DFT results

Ag2NiSn (P4/mmm)
functional: DFT (PBEsol)
remark: without LO-TO splitting
highest phonon wavenumber at q = 0 (without LO–TO splitting): 190 cm-1

Ir<sub>3</sub>V (P6<sub>3</sub>/mmc, hexagonal)
functional: HSE06 hybrid DFT
remark: without LO-TO splitting
highest phonon wavenumber at q = 0 (without LO–TO splitting): 235 cm-1

Al<sub>2</sub>Sc<sub>3</sub>N<sub>5</sub> (Immm, orthorhombic)
functional: r2SCAN meta-GGA
remark: without LO-TO splitting
highest phonon wavenumber at q = 0 (without LO–TO splitting): 728 cm-1

PdAuNiSn2 (P3m1), -0.5% biaxial strain in the (10-10) plane
functional: r2SCAN meta-GGA
remark: without LO-TO splitting
highest phonon wavenumber at q = 0 (without LO–TO splitting): 206 cm-1

Ca4Ta2O9 (P63/m)
functional: MACE-MPA-0 (machine-learned potential)
remark: without LO-TO splitting
highest phonon wavenumber at q = 0 (without LO–TO splitting): 789 cm-1

TiPt2In (Fm-3m), on the lattice of TiNi2In
functional: r2SCAN meta-GGA
remark: without LO-TO splitting
highest phonon wavenumber at q = 0 (without LO–TO splitting): 268 cm-1

Ga5PAs3Sb (R3m), +0.75% uniaxial strain along [11-20]
functional: DFT (PBEsol)
remark: without LO-TO splitting
highest phonon wavenumber at q = 0 (without LO–TO splitting): 347 cm-1

In<sub>3</sub>Cu<sub>2</sub> (P-3m1, trigonal)
functional: HSE06 hybrid DFT
remark: without LO-TO splitting
highest phonon wavenumber at q = 0 (without LO–TO splitting): 166 cm-1